Calculated properties

| Compound | System | Method | Remark | ²H NMR quadrupolar coupling parameter C_Q [MHz] | η (EFG) |
|---|---|---|---|---|---|
| amorphous In-Ga-Zn-O (In:Ga:Zn = 5:1:6) | H atom (neighbours In at 1.81 Å (which has 4 O), In at 2.08 Å (5 O), In at 2.21 Å (3 O); nearest O at 2.47 and 2.63 Å) at an O vacancy holding one H (charge -1; as H on metal; the missing O was bonded to 3 In; nearest metals In at 1.9 Å, In at 2.2 Å, In at 2.4 Å, In at 2.5 Å and Ga at 3.6 Å) | LAK on r²SCAN geometries | such values missed their lab check, which had only other elements; a learned potential made the glass; it may ionize in a larger cell; metals trap two of the electrons, and in HSE06 such forms are almost never as stable as charge +1; includes a lasting rearrangement of the glass | 0.056 | 0.48 |
| amorphous InGaZnO4 generated with a cooling rate of 270 K/ps | H atom (of a hydroxyl; nearest O at 1.030 and 1.47 Å; its O has Zn at 1.98 Å (which has 4 O), Zn at 1.99 Å (5 O), In at 2.13 Å (5 O)) at interstitial H (charge +1; as a hydroxyl; nearest metals Zn at 2.4 Å, Zn at 2.5 Å, Zn at 2.6 Å, Ga at 2.6 Å and In at 2.6 Å) | LAK on r²SCAN geometries | such values missed their lab check, which had only other elements; a learned potential made the glass | 0.124 | 0.10 |